Simulation summary

NbN on nitride planes Al·Al·Al·Al·Ga·Ga·Ga on GaN at +0% strain, In in channel plane 2 by DFT-PBEsol (remark: planes in order from the GaN) -> two-dimensional carrier density n_2D 7.56 10¹²/cm², mean barrier height ⟨Φ_B⟩ 1.30 eV, smallest buckling of any nitride plane 0.57 Å, depth of the electron gas 3.72 Å, intersubband energy separation ΔE 0.796 eV